DFT results

HSE run on CuBSeS in I212121 finished: electronic permittivity = 7.40, refractive index = 2.72, birefringence = 0.055, reflectance below the gap = 0.214, electronic polarisability = 10.0 Å³ per formula unit
r2SCAN+rVV10 and r2SCAN run on monoclinic magnesium cadmium telluride Mg₂CdTe₃ in Cc (remark: signs depend on the cell's orientation) finished: piezoelectric strain coefficient (d31) = 2.0 pC/N, piezoelectric strain coefficient (d32) = 2.0 pC/N, piezoelectric strain coefficient (d33) = -4.0 pC/N, piezoelectric strain coefficient (d35) = 0.2 pC/N
r2SCAN+U run on orthorhombic VBa₂O₃F in Pmmn (remark: without LO-TO splitting) finished: highest zone-center phonon = 640 cm-1
r²SCAN run on BaPt2P3 in P21/c finished: highest polar longitudinal frequency = 482 cm-1
HSE06+SOC run on orthorhombic In₂BaSe₂S₂ in Cccm, p-type transport finished: Seebeck coefficient at 900 K (doping 1e+18 per cm³) = 693 μV/K, Seebeck coefficient at 900 K (doping 1e+19 per cm³) = 495 μV/K, Seebeck coefficient at 900 K (doping 1e+20 per cm³) = 302 μV/K, Seebeck coefficient at 900 K (doping 1e+21 per cm³) = 133 μV/K
r2SCAN+SOC run on 2H-tin disulfide in P3̄m1 finished: undoped conductivity over relaxation time (900 K) = 0.00064 ×10¹⁸ per Ω m s
r²SCAN run on monoclinic silver gold oxide AgAuO₂ in P2₁/c finished: volume = 14.5 Å³/atom
r²SCAN run on monoclinic Mg₂Te₂O₇ in Cm, at 600 K finished: lattice thermal conductivity within one 100 nm grain (a) = 2.4 W/(m K), lattice thermal conductivity within one 100 nm grain (b) = 1.6 W/(m K), lattice thermal conductivity within one 100 nm grain (c) = 1.6 W/(m K)
r2SCAN+U run on monoclinic calcium niobium molybdenum oxide Ca₂NbMoO₆ in P2₁/c, at 600 K finished: lattice thermal conductivity within one 100 nm grain (a) = 2.8 W/(m K), lattice thermal conductivity within one 100 nm grain (b) = 2.6 W/(m K), lattice thermal conductivity within one 100 nm grain (c) = 2.8 W/(m K)
HSE06+SOC run on monoclinic Sn₂Zn₂AsP₃ in C2, p-type transport finished: highest power factor over relaxation time (with a coefficient of at least 100 microvolt per K, 300 K) = 10 ×10¹⁰ W/(m K² s)
HSE06+SOC run on orthorhombic strontium hafnate in Pnma, p-type transport finished: highest power factor over relaxation time (300 K) = 29 ×10¹⁰ W/(m K² s), highest power factor over relaxation time (600 K) = 47 ×10¹⁰ W/(m K² s), highest power factor over relaxation time (900 K) = 55 ×10¹⁰ W/(m K² s)
r2SCAN+U run on NiPtF6 in P-31c, at 600 K finished: frequency below which heat is carried (50%) = 58 cm-1, frequency below which heat is carried (90%) = 167 cm-1
r2SCAN+SOC run on orthorhombic palladium sulfide Pd₃S in Cmcm, p-type transport (remark: The undoped crystal's own electrons and holes change the coefficient by 10 μV/K or more up to 10²¹ per cm³ at 300 K, up to 10²¹ at 600 K and up to 10²¹ at 900 K, and the second set's often at heavier doping and lower temperature too. Those values, of which some even have their sign reversed, hang on the overlap, and on giving electrons and holes the same relaxation time. r2SCAN can close a real gap. HSE06 gives these bands no gap) finished: Seebeck coefficient at 900 K (doping 1e+18 per cm³) = -14 μV/K, Seebeck coefficient at 900 K (doping 1e+19 per cm³) = -14 μV/K, Seebeck coefficient at 900 K (doping 1e+20 per cm³) = -13 μV/K, Seebeck coefficient at 900 K (doping 1e+21 per cm³) = -6 μV/K
r²SCAN run on alpha-lanthanum scandium borate finished: isochoric specific heat at 298 K = 0.625 J/(g K)
r²SCAN run on V3B2 in P4/mbm finished: resistivity rise at 300 K = 0.48 % per K, resistivity at 77 K = 0.33 μΩ cm, resistivity of 8nm wire along best of three axes at 300 K = 20 μΩ cm, current weighted mean free path at 300 K = 15 nm, Drude lifetime at 300 K = 30 fs, electronic thermal conductivity by Wiedemann Franz at 300 K = 75 W/(m K)
r²SCAN run on cubic Laves phase Zn₂Zr finished: rms displacement along one axis at 298 K (Zr) = 0.070 Å, rms displacement along one axis at 298 K (Zn) = 0.081 Å
r²SCAN run on cubic Nd₃Sb₅O₁₂ in I4̄3m finished: mean longitudinal polar phonon = 49 meV
r²SCAN run on Gd5O4(SeO3)2Br3 in C2/m finished: vibrational free energy (50 K) = 51 meV/atom, vibrational free energy (100 K) = 48 meV/atom, vibrational free energy (200 K) = 32 meV/atom, vibrational free energy (298 K) = 8 meV/atom, vibrational free energy (600 K) = -106 meV/atom, vibrational free energy (1000 K) = -313 meV/atom
r²SCAN run on monoclinic EuKSiS₄ in P2₁ finished: rms displacement at 298 K (Si, a) = 0.100 Å, rms displacement at 298 K (Si, b) = 0.108 Å, rms displacement at 298 K (Si, c) = 0.114 Å, rms displacement at 298 K (S, a) = 0.117 Å, rms displacement at 298 K (S, b) = 0.130 Å, rms displacement at 298 K (S, c) = 0.125 Å
HSE06+SOC run on trigonal sodium indium chloride Na₃InCl₆ in P3̄1c, electron carriers finished: Seebeck coefficient at 600 K (doping 1e+18 per cm³) = -545 μV/K, Seebeck coefficient at 600 K (doping 1e+19 per cm³) = -348 μV/K, Seebeck coefficient at 600 K (doping 1e+20 per cm³) = -165 μV/K, Seebeck coefficient at 600 K (doping 1e+21 per cm³) = -33 μV/K
r²SCAN run on MgPdTeO6 in P-31c, at 300 K finished: median free path (heat carriers) = 56 nm, median speed (heat carriers) = 3.3 km/s, median lifetime (heat carriers) = 14 ps
HSE06+SOC run on rhombohedral yttrium bismuth oxide Y₃BiO₆ in R3̄, electron carriers (remark: The electrons are so heavy that they may hop rather than move in bands, which the calculation assumes) finished: Seebeck coefficient at 600 K (doping 1e+18 per cm³) = -748 μV/K, Seebeck coefficient at 600 K (doping 1e+19 per cm³) = -549 μV/K, Seebeck coefficient at 600 K (doping 1e+20 per cm³) = -350 μV/K, Seebeck coefficient at 600 K (doping 1e+21 per cm³) = -143 μV/K
r²SCAN run on CrN2 in P-6m2 finished: largest longitudinal e = 1.31 C/m², largest longitudinal d = 3.4 pC/N, largest shear d = 6.8 pC/N, size of hydrostatic d = 0.0 pC/N, largest longitudinal g = 17.2 mV m/N, largest thickness coupling k2 = 1.6 %
r2SCAN+U and HSE06 run on monoclinic neodymium cobalt platinum oxide Nd₂CoPtO₆ in P2₁/c finished: highest polar longitudinal frequency = 658 cm-1